DFT results

We ran transition-state theory on RPBE//r2SCAN+rVV10 on the reaction SnCl4(g) + H* → SnCl3* + HCl(g) (exchange with a surface group; the two bonds swap partners) at a surface Si atom on H-covered Si(111) (1.15 nm² cell) (remark: not checked against measurements; other bonds change too) and found that its lg(r/s⁻¹) per vacant site for reaction from the gas phase at 400 °C and 1 Torr is -16.6, its lg(r/s⁻¹) per vacant site for reaction from the gas phase at 600 °C and 1 Torr is -12.3, its lg(r/s⁻¹) per vacant site for reaction from the gas phase at 800 °C and 1 Torr is -9.5 and its lg(r/s⁻¹) per vacant site for reaction from the gas phase at 1000 °C and 1 Torr is -7.6.

We ran transition-state theory on r2SCAN+rVV10 on the reaction O-Hf(OMe)3* + H2S → O-Hf(OMe)2(SH)* + MeOH (co-reactant's ligand exchange; following O-H* + Hf(OMe)4 → O-Hf(OMe)3* + MeOH; the grafted Hf is bonded to one O and one OH of the surface) on OH-terminated α-cristobalite SiO2(101), 4.9 single SiOH/nm² (1.63 nm² surface cell) (remark: this method missed its lab check on barriers; the products lie above the transition state) and found that its log rate (base 10, s⁻¹ per free site) with the gas at 1 Torr as the initial state, at 200 °C is 4.5, its log rate (base 10, s⁻¹ per free site) with the gas at 1 Torr as the initial state, at 300 °C is 4.1, its log rate (base 10, s⁻¹ per free site) with the gas at 1 Torr as the initial state, at 400 °C is 3.8, its log k (base 10, s⁻¹) referenced to the adsorbed state, T = 100 °C is 9.5, its log k (base 10, s⁻¹) referenced to the adsorbed state, T = 200 °C is 9.9 and its log k (base 10, s⁻¹) referenced to the adsorbed state, T = 300 °C is 10.2.

When the reaction Ge2H6(g) → GeH3* + GeH3* (dissociative adsorption; GeH3 goes to the Si atom and GeH3 to the Ge atom) at the two atoms of one dimer (bare Si and bare Ge) on otherwise hydrogen-terminated Si(001) 2x1 surface (2.36 nm² surface cell) is calculated with transition-state theory on RPBE//r2SCAN+rVV10 (remark: r2SCAN+rVV10 missed its lab check on barriers; a lower path may exist), the log rate (base 10, s⁻¹ per free site) with the gas at 1 Torr as the initial state, at 400 °C is -4.3, the log rate (base 10, s⁻¹ per free site) with the gas at 1 Torr as the initial state, at 600 °C is -2.9, the log rate (base 10, s⁻¹ per free site) with the gas at 1 Torr as the initial state, at 800 °C is -1.9 and the log rate (base 10, s⁻¹ per free site) with the gas at 1 Torr as the initial state, at 1000 °C is -1.2.